Calculated properties

Compound, Symmetry, Case, Method, Remark, Result
VSnS₃Te, "P3m1, no. 156", "neutral S-on-Te antisite defect (S_Te), 24 atoms/cell", MGGAC, -, density of states N(E) averaged over approximately EF ± 0.4 eV 0.245 states/eV per atom; spin polarization near EF 61.96 %; total spin moment per cell 4.74 Bohr magnetons; largest on-site spin moment 1.564 Bohr magnetons
YAu2Si2, I4/mmm, -, LDA, -, density of states N(E) averaged over approximately EF ± 0.4 eV 0.250 states/eV per atom
Ta₂Co, "I4/mcm, no. 140", -, WC, -, density of states N(E) averaged over approximately EF ± 0.4 eV 0.933 states/eV per atom
TaPdZn₂, "P4/mmm, no. 123", "(110) surface plane, 8.1 Å slab", r²SCAN+SOC, -, calculated bandgap energy 0.00 eV
Ta6WMo, I4/mmm, -, SevenNet-l3i5 (machine-learned potential), -, lowest q = 0 optical phonon frequency ν_opt (minus sign if imaginary) 54.18 cm-1
Mg₄Au₃Ge, "P4/mmm, no. 123", "neutral Au-site vacancy (V_Au) (next to 6 Au and 8 Mg), 32-atom supercell, elemental reference states", r2SCAN, -, E_form 1.11 eV
TiCo₂Al₅, "I4/mmm, no. 139", "neutral Al-site vacancy (V_Al) (13-fold site), 32 atoms/cell", PBEsol, -, mean outward relaxation of the nearest neighbours around the defect -0.023 Å; maximum atomic displacement in the host lattice 0.073 Å
CdAtCl, "C2, no. 5", -, r2SCAN, -, "hole effective mass mh* harmonically averaged over directions 1.701 m0; energy of mixing ΔE_mix (reference states: CdAt₂ and CdCl₂, both in space group I-42d) 5.776 meV per atom"
Ni3Sb2As2, P21/c, "(010) surface, 12.7 Å film", r2SCAN, -, nearest-neighbor distance averaged over all atoms 2.375 Å; geometric slab thickness excluding atomic radii 11.54 Å; closest atom–atom distance 2.268 Å
Ca₃Ga₂Ge₂, "Immm, no. 71", "(010) surface plane, 11.1 Å slab", LDA, -, calculated bandgap energy 0.00 eV
Y₅Ru₂Au, "Fmmm, no. 69", "neutral Ru-site vacancy (V_Ru) (site 1 of 2), 32-atom supercell, elemental reference states", PBEsol, -, E_form 1.09 eV
MnRh3Al4, P4/mmm, -, SOGGA, -, calculated bandgap energy 0.00 eV
RbICl, "P-1, no. 2", -, r2SCAN, -, calculated bandgap energy 2.20 eV
ScIn2GaAl3N7, Cm, -, r2SCAN, -, volume per atom 12.5 Å3/atom
D022 vanadium trialuminide, "I4/mmm, no. 139", -, r2SCAN, -, density of states N(E) averaged over approximately EF ± 0.2 eV 0.209 states/eV per atom; Fermi velocity averaged over the Fermi surface 2.051 10⁵ m/s
ordered Zr₀.₅Ti₀.₅Sb, "P2₁, no. 4", "(001) surface plane, 11.0 Å slab", LDA, doubtful: it includes the strain energy of another functional's geometry, specific surface energy 1.71 J/m²